The (110) surface of Ru2IrSi3 in P4/mmm (6.3 Å film) was studied in DFT-HSE06, where its workfunction equals 4.98 eV. Fe_Pt (site 2 of 5) in CrPt12Pd3 in P4/mmm (4.17% Fe) was studied in DFT-r2SCAN, where its spin polarisation of the electronic states near the Fermi level equals 7.22 %, its net magnetic moment of the simulation cell (spin only) equals 13.86 Bohr magnetons and its largest on-site spin moment equals 3.608 Bohr magnetons. Ba_Nb in Cu3Nb2O8 in P-1 (1 in 4) was studied in DFT-PBEsol (remark: not the ground state), where its spin polarisation of the electronic states near the Fermi level equals -16.14 % and its largest on-site spin moment equals 0.515 Bohr magnetons. The (001) facet of YZr4N4 in I4/m (4.5 Å film) was studied in WC, where its workfunction equals 2.00 eV. P substituting for Se (5-fold site) in RbKFe2Se4 in C2 (1 in 16) was studied in DFT-PBEsol, where its net magnetic moment of the simulation cell (spin only) equals 1 Bohr magnetons and its largest on-site spin moment equals 2.718 Bohr magnetons. Ti4Ta2C5 in C2/m was studied in DFT-r2SCAN, where its mean atomic volume equals 11.5 Å3/atom. Ca4Pd3Sb8 in P-4m2 was studied in DFT-PBEsol, where its DOS within ~0.4 eV of EF equals 0.584 states/eV per atom. Ge_Ti in L12 TiRh3 (1 in 8) was studied in DFT-HSE06 (remark: doubtful: it includes the strain energy of another functional's geometry), where its substitution energy E_sub equals 1.42 eV. The (100) facet of NaMg2InSe4 in I-42m (15.6 Å film) was studied in PET-MAD-S 1.6 (machine-learned potential), where its specific surface energy equals 0.66 J/m^2. Within DFT-PBEsol, the (110) facet of TiFeCoGa in F-43m (6.1 Å film) is found to have a workfunction of 4.65 eV. Bi_C in AgNCO in P21/m (1 in 8) was studied in DFT-r2SCAN, where its net magnetic moment of the simulation cell (spin only) equals 1 Bohr magnetons and its largest on-site spin moment equals 0.642 Bohr magnetons. Within PET-OMAD-S (machine-learned potential), ordered ZnSn0.5Si0.25Ge0.25N2 in Pm is found to have a ΘD (elastic) of 519.5 K. Sc_Ba (site 2 of 2) in Ba3W2O9 in R-3m (1 in 6) was studied in DFT-PBEsol, where its calculated largest eigenvalue gap in the neighborhood of the Fermi level equals 2.131 eV and its calculated E_LUMO − E_HOMO equals 0.000 eV. Within DFT (LDA), MoCu5 in R32 is found to have a magnetic moment per atom of 0.13 μB per atom. O substituting for S (6-fold site) in V3S4 in P63/m (1 in 16) was studied in DFT-HSE06, where its DOS within ~0.4 eV of EF equals 0.273 states/eV per atom. Within DFT-PBEsol, H_i× in ordered Ge0.9Si0.1 in I-4 (40-atom cell, Si-rich) (remark: doubtful) is found to have an energy of formation of 1.26 eV.